DFT results

| formula | symmetry | functional | result |
|---|---|---|---|
| NaAsTe2 | Cc | r2SCANh | cell volume per atom 32.8 Å³ per atom |
| orthorhombic CuMnVO4 | Imma | r2SCAN+U | highest magnetic moment on any atom 3.48 μB; net magnetization 0.79 T; absolute DOS spin polarization at E_F 100 %; ferromagnetic stabilization energy relative to the lowest competing magnetic order 13.4 meV per magnetic atom |